First-principles data

Within TASK on r2SCAN geometries, Si-doped MgZnO₂ (Pmc2₁) with 3.12% of the Zn sites replaced by Si (6.6×10²⁰ cm⁻³) (neutral dopants arranged periodically in an ordered alloy, fixed undoped r2SCAN cell, without spin-orbit interaction) (remark: not checked against measurements) is found to have a shift caused by doping in the lowest of the levels split from the top of the valence band of -0.138 eV, a VBM spectral weight (lowest split component) of 7 %, a dopant-induced energy shift of the second-lowest-lying state split from the valence-band edge of -0.060 eV, a share of the valence-band-edge spectral weight in the second-lowest split level of 27 %, a ΔE_VB of the third-lowest split valence band edge level on doping of 0.079 eV and a spectral weight of the third-lowest level into which the valence band edge splits of 55 %.
The band of the antisymmetric Si-C stretch of CH3 bonded to Si (mixed with the rock of CH3 bonded to Si; skeletal bend at Si bonded to two C, N and O; one mode per cell) at the reacting site before the step O-H* + O-SiMe2(NMe2)* → (O)2SiMe2* + HNMe2 (earlier: SiMe2(NMe2)2 binds at O-H and loses NMe2 as HNMe2) on amorphous InGaZnO₄ surface with 6.9 OH groups per nm² (slab model with a cell area of 1.2 nm²) was studied in r2SCAN+rVV10 (remark: not checked against measurements; one small patch, and a learned potential made the glass), where its IR intensity per cell from the dynamic dipole normal to the surface equals 51 km/mol.
single Ta atom on suspended pristine single-layer 1H-MoS₂, 4% biaxial tension applied (at the minimum-energy position) was studied in r2SCAN+rVV10, where its total magnetic moment equals 1 Bohr magnetons.
non-centrosymmetric orthorhombic Pca21 ZrO₂ co-substituted with N on 3.12% of the anion positions and F on 3.12% of the anion positions (zero stress, Zr₃₂O₆₀N₂F₂ supercell, homogeneous switching with the polar and spacer layers exchanging roles) was studied in HSE06 on r2SCAN+rVV10 geometries, where its theoretical band gap (at the transition state) equals 4.91 eV.
The etch step *Al + *NH2 + HI(g) → *Al-I + NH3(g) (HI turning NH2 into NH3) on AlN(101̄0) surface with one NH₂ on every surface Al atom and one H on every surface N atom (lateral cell size: 0.93 nm²) was studied in r2SCAN+rVV10, where its change in outward dipole moment per cell after the reaction step and removal of any gaseous product, relative to the surface before the step equals -0.31 e Å.
Within harmonic transition-state theory on r2SCAN+rVV10//rev-vdW-DF2, the step WCl₅* + H* -> WCl₄* + HCl* on Si-terminated tetragonal WSi₂(112) at 7.2 H per nm² precoverage (periodic surface cell of 1.24 square nanometres) (remark: the same calculation in rev-vdW-DF2 missed its lab check on clean surfaces' barriers; the layer rearranges into a higher form than its reference, and a lower one may exist; the barrier may be too low, as DFT didn't follow the whole path; DFT didn't follow the whole path; may be too fast, as any rise to the separated fragments isn't counted) is found to have a log₁₀(k_1/s⁻¹), forward step, per site with θ = 1 for each adsorbed reactant, T = 200 °C of -3.7, a log₁₀(k_1/s⁻¹), forward step, per site with θ = 1 for each adsorbed reactant, T = 300 °C of -0.8 and a log₁₀(k_1/s⁻¹), forward step, per site with θ = 1 for each adsorbed reactant, T = 400 °C of 1.3.
An O atom (bonded to 2 Ga and 1 Zn at 1.81 to 2.08 Å) in gallium zinc oxide (amorphous, 1 Ga per 2 Zn) (quenched structure 7, no defects) was studied in r2SCAN with semicore states (remark: such values missed their lab check; a learned potential made the glass; the sign means little, as η is near 1), where its nuclear quadrupole coupling constant C_Q of ¹⁷O equals -4.83 MHz.
Within DD-PBE0 on HSE06 geometries, a complex of N substituting for O and F substituting for O in zircon-type HfSiO₄ (charge +1, spin 1/2, about Cs symmetry, nucleus: O with 1 Si at 1.62 Å and 2 Hf at 2.12 to 2.27 Å, 2.85 Å from the atom with the most spin, mean of 2 alike) is found to have a ¹⁷O hyperfine coupling (A_xx + A_yy + A_zz)/3 of -2.00 MHz, a ¹⁷O dipolar hyperfine coupling T (A∥ = a_iso + 2T) of -2.36 MHz, a C_Q(¹⁷O) of -2.87 MHz and a site spin magnetisation (Voronoi-cell integration) of 0.011 electrons.
O₃ adsorbed on α-quartz SiO₂(101̄0) with 7.6 vicinal silanols per nm² (coverage 0.76 × 10¹⁴ cm⁻², molecular state) was studied in HSE06-D3//r2SCAN+rVV10 (remark: the same calculation in r2SCAN+rVV10 missed its lab check), where its adsorption energy E_ads (negative = exothermic) equals -0.16 eV.
Within r2SCAN, a periodically ordered alloy containing 1 In_Ga per 4 Ga lattice sites in GaN [#186] (B4 (wurtzite) lattice, electrically neutral P3m1 cell of Ga₃InN₄, layered ordering with all-In (0001) planes, [1̄21̄0] shear deformation on (101̄0), all other stresses held at zero) is found to have a minimum Ga–N distance at maximum stress among atoms that are neighbors in the unstrained crystal of 1.92 Å, a maximum Ga–N bond length at peak stress (bonds as defined in the unstrained crystal) of 2.08 Å, a minimum In–N distance at maximum stress among atoms that are neighbors in the unstrained crystal of 2.09 Å and a maximum In–N bond length at peak stress (bonds as defined in the unstrained crystal) of 2.17 Å.
near-interface Ga vacancy in a pseudomorphic Al₀.₅Ga₀.₅N/GaN(0001) heterostructure (3.5 Å into the Al₀.₅Ga₀.₅N from interface 2, the N-face (0001̄) of GaN against Al₀.₅Ga₀.₅N, site bonded to 4 N) was studied in TASK (remark: one site in one model; one charge is only metastable; the defect moves or rebonds away from this site; a broken-symmetry spin state; the same calculation in HSE06 missed its lab check), where its (+2/+1) charge transition level above the VBM of GaN equals -0.79 eV.
A complex of a native O interstitial and a H interstitial defect in monoclinic HfO₂ [#14] (net spin moment: 0 μB for charge +1, 1 μB for charge 0, metastable defect configuration for charge 0) was studied in HSE06 (remark: a lower electronic state was found; one charge is never the lowest (negative U); the host also self-traps holes; such barriers missed their lab check, and real ones can be far lower), where its classical hole trapping barrier from configuration-coordinate potential energy curves, defect charge 0 before capture equals 0.01 eV.
Hg substituting for Si in β-Si₃N₄ [#176] (charge 0, spin 1, about Cs symmetry, nucleus: Si with 4 N at 1.72 to 1.73 Å, 1.73 Å from the atom with the most spin) was studied in HSE06 (remark: the isotropic part lacks core polarization), where its isotropic HFCC of ²⁹Si equals 13.6 MHz and its ²⁹Si dipolar hyperfine coupling T (A∥ = a_iso + 2T) equals -0.23 MHz.
Within r2SCAN, an In atom (bonded to 6 O; 2.75 Å from the defect) at interstitial H (charge -1; as a hydroxyl; nearest metals In at 2.5 Å, In at 2.7 Å, In at 2.8 Å, In at 3.2 Å and In at 3.3 Å) in amorphous In-Ga-Zn oxide (In:Ga:Zn = 4:1:1) (remark: not checked against measurements; a learned potential made the glass; metals trap two of the electrons, and in HSE06 such forms are almost never as stable as charge +1; includes a lasting rearrangement of the glass; without the cell's charged background, about 0.2 eV higher per unit of positive charge; with the core hole its sign may differ) is found to have an initial-state In 1s core-level binding energy shift relative to the In average in the defect-free film of 0.10 eV and an In 1s BE shift (initial state only, same atom, defective minus pristine) of 0.02 eV.
A complex of Sr substituting for Zr and N substituting for O in monoclinic ZrO₂ (charge +2, spin 1/2, on the O site with 3 Zr at a mean 2.09 Å, about C1 symmetry, nucleus: Zr with 7 O at 2.01 to 2.32 Å and 1 N at 2.63 Å, 2.63 Å from the atom with the most spin) was studied in PBEsol on HSE06 geometries (remark: the isotropic part is numerically unsure by about 3 MHz; the isotropic part lacks core polarization), where its isotropic ⁹¹Zr HFCC equals -13.0 MHz.
Within r2SCAN+rVV10 on rev-vdW-DF2 geometries, an ordered monolayer of the alkyne C12H5F17 (R-C≡CH → RCC* + ½ H2, R = 1H,1H,2H,2H-perfluorodecyl) on clean Cu(100) single-crystal surface (2.63 molecules per square nanometre, with 1 in the computational cell) (remark: not checked against measurements) is found to have a reaction energy per molecule relative to the uncoated surface and gas-phase molecules (negative = favorable) of -2.30 eV and a φ (uncoated substrate) of 4.66 eV.
Within ωB97M-V/SMD//B3LYP-D4, the breaking by F⁻ in the presence of NH₄⁺, in water, of the Si-Si bond of an edge SiF₂-Si on a ten-atom silicon cage capped with H (a (100)-face cluster model of silicon) (associative mechanism, 3 additional explicit waters, preformed etchant complex at 1 mol/L) (remark: this method missed its lab check) is found to have a ΔG(separated reactants → reactant complex) at 25 °C of 10.8 kJ/mol, a Gibbs energy of activation Δ‡G for TS1 measured from the isolated reactants (formation of the Si-F bond, 25 °C) of 14.4 kJ/mol, a Gibbs energy change from the separated reactants to the first intermediate (adduct) at 25 °C of -13.3 kJ/mol, a relative Gibbs energy ΔG of INT2 (bond cleaved, incoming group bound to the central atom, 25 °C, separated reactants as zero) of 35.3 kJ/mol, a Gibbs free energy change ΔG from the free reactants to the 3rd intermediate (bond broken, central atom bearing a new group) at 25 °C of 26.1 kJ/mol and a G(TS4) − G(separated reactants) for H transfer at 25 °C of 32.5 kJ/mol.
Within r2SCAN ΔSCF on r2SCAN+rVV10 geometries, a surface Co atom (bonded to 2 H and 9 Co; 0.1 Å above the adsorbate-free surface's top heavy atom) beside reacted H2Se (split into Se (on Co) and 2 × H (on Co)) on uncovered (0001) face of cobalt (surface coverage 1.19 nm⁻²) (remark: its lab check passed, but had no case like this; its calibration, in a metal, may not carry over; other products may be lower; about the mean of a spin-split line) is found to have a Co 2p3/2 core-level binding energy relative to E_F (calibrated against one experimental peak) of 778.38 eV.
adsorbed Cl atom on Cl-precovered Ru(0001), precoverage 5.9 × 10¹⁴ cm⁻² (periodic surface cell of 1.02 square nanometres) was studied in RPBE//rev-vdW-DF2 (remark: the same calculation in rev-vdW-DF2 missed its lab check on clean surfaces), where its E_ads (negative if bound) equals -2.76 eV and its ΔE_ads relative to the clean surface (positive = weaker adsorption) equals 0.63 eV.
Ta-site Li in amorphous Ta₄₀W₃₅Si₂₅ (avg. over sites) was studied in PBEsol on r2SCAN geometries (remark: not checked against measurements; a learned potential made the glass; only 2 sites gave a value; sites were chosen for an easy hop of the host's atom), where its attractive interaction energy with a neighbouring Ta vacancy (negative if repulsive) equals 0.20 eV, its activation barrier for a jump into an adjacent vacant Ta site equals 0.20 eV and its difference in vacancy-mediated diffusion activation energy from Ta self-diffusion, taken as barrier difference less vacancy binding energy equals -0.88 eV.
Within r2SCAN molecular dynamics, one impact of a neutral 50 eV Ar atom on W(110) without adsorbates (incident at 30° from the normal, on a line that passes 0.55 Å from W at the top and 0.63 Å from W 2.1 Å below the top, slab at 0 K) (remark: one trajectory, not a mean) is found to have a residual kinetic energy of the retained atoms when the run ends at 369 fs of 4.66 eV, a ΔE_pot at end of run (369 fs) of 8.32 eV and an accumulated damping loss E_damp to the surrounding solid at the last time step (t = 369 fs) of 7.32 eV.
Within r2SCAN+rVV10, the 10-cation-layer rutile (P42/mnm) SnO₂(001) slab in vacuum (HF uptake: 1 per 23 Å² per face) (remark: not checked against measurements; sensitive to the arrangement of H) is found to have a layer-averaged bond length for cation layer 1 (layer 1 at the face with the higher vacuum level) of 1.992 Å, a layer-averaged bond length for cation layer 2 (layer 1 at the face with the higher vacuum level) of 2.057 Å, a layer-averaged bond length for cation layer 3 (layer 1 at the face with the higher vacuum level) of 2.061 Å, a layer-averaged bond length for cation layer 4 (layer 1 at the face with the higher vacuum level) of 2.061 Å, a layer-averaged bond length for cation layer 5 (layer 1 at the face with the higher vacuum level) of 2.060 Å and a layer-averaged bond length for cation layer 6 (layer 1 at the face with the higher vacuum level) of 2.060 Å.
Within RPBE//rev-vdW-DF2, Al(CH₃CH(CH₂)CH₃)F₂ on Al-terminated D0_23 ZrAl₃(110) (remark: the same calculation in rev-vdW-DF2 missed its lab check) is found to have an E_ads (negative if bound) of -1.26 eV and an E_f (vs. Al(s), CH₄(g), HF(g), H₂(g)) of -0.66 eV.
Ni on Si's site in Si2N2O [Cmc21] (net spin 5 μB at charge +1 and 4 μB at charge 0) was studied in HISS (remark: the spin is unsure), where its ΔQ (+1/0) equals 1.60 amu^½ Å and its maximum atomic displacement between charge states +1 and 0 equals 0.13 Å.